Calculated properties

YCoGa (space group P31m), In replacing Ga, substitution level 1/9 by r2SCAN (remark: doubtful: the cells may differ in a second way, such as a distortion that only some of them made, so their differences needn't come from the stated change) => a-axis length 6.952 Å, unit-cell edge length c 3.789 Å, average of the 12 shortest interatomic distances from the doping site 2.968 Å
CuSO$_4$, isolated sheet by WC => max. atomic spin moment m$_s$ 0.000 μ_B
BaYAg$_2$ (space group P4/mmm) by r2SCAN => a-axis length 3.800 Å, unit-cell edge length c 7.814 Å, D$_{calc}$ 6.503 g cm⁻³, average nearest-neighbor distance ⟨d$_{NN}$⟩ 3.195 Å, min. internuclear distance 3.049 Å
ScRu$_2$Ge$_2$ (space group I4/mmm) by r2SCAN => density of states within about 0.4 eV of the Fermi energy 0.515 states/eV per atom
Ba$_6$Pd$_2$Zn (space group P-31m) by r2SCAN => density of states within about 0.2 eV of the Fermi energy 0.558 states/eV per atom
La$_3$LuTe$_2$SeS (space group Pm) by LDA (remark: doubtful: it includes the strain energy of another functional's geometry) => formation enthalpy -1.8 eV atom⁻¹
ZrSn$_3$S$_6$Te$_2$ (space group Cm), Cl replacing S (site 2 of 4), substitution level 1/12 by PET-OMat-S (machine-learned potential) => ΔE$_{sub}$ -1.0 eV
Ni4B4ClF19 (space group C2) by r2SCAN (remark: not the ground state) => max. atomic spin moment m$_s$ 1.771 μ_B
filled skutterudite BaRu$_4$Sb$_{12}$, Pt replacing Ru, substitution level 1/8 by PET-OMat-S (machine-learned potential) => ΔE$_{sub}$ -1.2 eV
Ba3Sn2O7 (space group I4/mmm), In substituting for Sn, 1 in 4 by r2SCAN+rVV10 => theoretical largest gap near E$_F$ 2.784 eV, theoretical energy of the lowest unoccupied state relative to the highest occupied state 0.000 eV
MgY$_2$Rh$_4$P$_3$ (space group C222), As replacing P (8-fold site), substitution level 1/9 by PBEsol (remark: doubtful: it relaxed to a cell whose proportions differ from the given one's by over 8%) => density of states within about 0.4 eV of the Fermi energy 0.448 states/eV per atom
TiS2I2, Sb substituting for S (site 1 of 2) in a sheet, 1 in 12 by r2SCAN (remark: doubtful) => IP 5.4 eV